Simulation summary

tetragonal LaCmV2O8 (I-4m2)
functional: r2SCAN shifted to the HSE06 gap
refractive index at 589 nm (across c): 2.02
refractive index at 589 nm (along c): 2.18

BaGe2 (P-3m1)
functional: DFT-r2SCAN
unscreened plasma energy of free electrons: 1.62 eV
least unscreened plasma energy over polarisations: 1.04 eV
lowest plasmon: 11.07 eV
sunlight absorbed by an opaque piece: 55 %
daylight through a 10 nm film: 26 %
width of hyperbolic range: 0.00 eV

hexagonal Hf-Cu compound HfCu2 (P6/mmm)
functional: DFT-r2SCAN
electrons per atom (filled shells, Hf 5d): 3.4
band centre from the Fermi level (filled shells, Hf 5d): -2.45 eV
electrons per atom (filled shells, Cu 3d): 9.7
band centre from the Fermi level (filled shells, Cu 3d): -3.43 eV

Gd2InSbO7 (Imma)
functional: DFT-r2SCAN
electrons per atom (filled shells, Gd 5d): 1.1
band centre from the valence band top (filled shells, Gd 5d): -2.82 eV
electrons per atom (filled shells, Gd 4f): 7.1
band centre from the valence band top (filled shells, Gd 4f): -2.84 eV
electrons per atom (filled shells, In 5s): 0.5
band centre from the valence band top (filled shells, In 5s): -4.81 eV

monoclinic Sn4SiS6 (Cc)
functional: r2SCAN+rVV10
nearest neighbours (Si–S): 2.09 Å
nearest neighbours (Sn–S): 2.52 Å

rhombohedral CaLaNS (R3m)
functional: DFT-r2SCAN
electrons per atom (filled shells, S 3p): 5.0
band centre from the valence band top (filled shells, S 3p): -1.82 eV

cubic zirconium tantalum carbide Zr3TaC4 (Pm-3m)
functional: DFT-r2SCAN
colour CIELAB (L*): 69
colour CIELAB (a*): -2
colour CIELAB (b*): -1
colour CIELAB (C*): 3

monoclinic calcium chromium selenide CaCr2Se4 (P2/m)
functional: DFT-HSE06
computed least direct gap: 1.67 eV

Fr5CuBi2 (R-3m)
functional: r2SCAN+rVV10
volume: 47.4 Å³ per atom

tetragonal lanthanum palladium gallium germanide LaPd2GaGe (P4/nmm)
functional: DFT-r2SCAN
width of hyperbolic range: 0.00 eV
mean interband ε2 from 800 to 2500 nm: 29

hexagonal calcium zinc indium germanide Ca3ZnIn3Ge2 (P-62m)
functional: DFT-r2SCAN
formation energy: -0.56 eV per atom

Ta6Mn5Fe (Immm)
functional: DFT-r2SCAN
electrons per atom (filled shells, Ta 5d): 4.0
band centre from the Fermi level (filled shells, Ta 5d): -2.93 eV
electrons per atom (filled shells, Mn 3d): 6.0
band centre from the Fermi level (filled shells, Mn 3d): -2.00 eV
electrons per atom (filled shells, Fe 3d): 6.9
band centre from the Fermi level (filled shells, Fe 3d): -2.26 eV